DFT results

4H-SiC, (V_C + Al_Si) complex, 4H, q = -2, Cs symmetry by RPBE at r²SCAN's lattice -> average Al–C bond length over 3 bonds to the defect Al 2.060 Å